Simulation summary

With ωB97M-V//r²SCAN+rVV10, we obtain for XeF2 adsorbed on α-quartz SiO2(0001) with 9.7 geminal silanols per nm² (coverage 0.70 per nm², intact) (remark: the same calculation in r2SCAN+rVV10 missed its lab check) an adsorption energy (negative if bound) of -0.36 eV. Calculations on the HCl/β-Ga2O3(010) adsorption system, bare surface (non-dissociative adsorption, θ = 0.73 nm⁻²) with RPA+rSE@PBEsol//r²SCAN+rVV10 (remark: not checked against measurements; the surface is metastable, as it has a lower form; at best metastable, as a reacted form is lower in r2SCAN+rVV10) yield an adsorption energy (negative if bound) of -0.34 eV.